First-principles data

AlCpCl adsorbed on Al-terminated Al3Ta(110)
functional: rev-vdW-DF2
shortest Al–Ta bond length between adsorbate and surface: 2.61 Å
d_min(Al_ads-Al_surf): 2.84 Å
shortest Cl–Al bond length between adsorbate and surface: 2.47 Å
d_max(Al-C) within the adsorbate: 2.44 Å
d_max(C-C) within the adsorbate: 1.45 Å
Al–Cl bond length in the adsorbate: 2.32 Å